Calculated properties

r2SCAN gives a neutral Pt vacancy (site 3 of 4) in ScFe2Pt9 (space group P4/mmm) (supercell of 24 atoms) (remark: not the ground state) a mean outward relaxation of the nearest neighbours around the defect of -0.043 Å and a largest displacement magnitude among host-lattice atoms of 0.074 Å.

r2SCAN gives a neutral Ga vacancy (site 1 of 5) in Ga5AlAs2Sb4 (space group Pm) (supercell of 24 atoms) a mean outward relaxation of the nearest neighbours around the defect of -0.197 Å and a largest displacement magnitude among host-lattice atoms of 0.285 Å.